## Fe0.733Ni0.267B in Cmcm, orthorhombic, random mixed crystal
DFT-r2SCAN results
mean nearest neighbour distances (Fe–B): 2.15 Å
mean nearest neighbour distances (Ni–B): 2.15 Å

## rhombohedral lithium tantalate, interstitial Ni diffusion, +2 charge state, unpaired electrons: 2
RPA+ on r2SCAN's orbitals results
remark: this method missed its lab check
migration barrier (within the (0 0 1) plane): 2.07 eV

## AuLaBaSeS2 in Cmcm, orthorhombic, substitutional N on the Se site (N_{Se}), growth conditions most conducive to defect formation
r2SCAN+rVV10 with HSE06 band edges results
formation energy with Fermi level in mid gap: 3.58 eV

## Zn12Y in I4/mmm, tetragonal, neutral Y-site vacancy (V_{Y}), Y-rich regime
DFT-r2SCAN results
formation energy: 3.83 eV

## beta-Si3N4 in P63/m, B on N's site, site 2c at 1/3 2/3 0.25
DFT-HSE06 results
transition level above valence band (-1/-2): 4.83 eV
transition level below conduction band (-1/-2): 0.94 eV

## SnBaS2 in P21/c, monoclinic, neutral S-site vacancy (V_{S}), Wyckoff 4e, x = 0.42, y = 0.66, z = 0.11, sulfur-rich growth conditions
r2SCAN+rVV10 results
formation energy: 2.72 eV

## double perovskite OsBa2NaO6, (111) surface, outermost layer half a plane of Na, subsurface Ba
DFT-r2SCAN results
work function: 2.48 eV

## AlCl3 in C2/m, (010) surface, ending in half a plane of Cl over Al
r2SCAN+rVV10 results
outer atoms move out from slab middle (Cl): 0.32 Å